{"formula": "low-density a-InGaZnO₄ model with ρ = 5.53 g·cm⁻³", "case": "O atom (bonded to 2 Ga and 1 Zn; 3.72 Å from the defect) at an O vacancy (charge +2; the missing O was bonded to 1 In, 1 Ga and 1 Zn; nearest metals Ga at 2.0 Å, Zn at 2.1 Å, In at 2.3 Å, Ga at 2.6 Å and Ga at 3.3 Å)", "xc": "HSE06 on r2SCAN geometries", "remark": "such values missed their lab check; a learned potential made the glass; includes a lasting rearrangement of the glass", "nuclear quadrupole coupling constant C_Q of ¹⁷O [MHz]": 5.50}